DFT results

At the RPBE ΔSCF on r2SCAN+rVV10 geometries level, a Br atom (bonded to Ti) of intact adsorbed TiBr4 on bare Ir(111) (coverage 0.98 per nm²) (remark: not checked against measurements) shows a BE(Br 3d5/2) + Φ(adsorbate-free surface) − BE(Br 3d5/2, Br bonded to Ti in TiBr<sub>4</sub> gas) of -2.40 eV.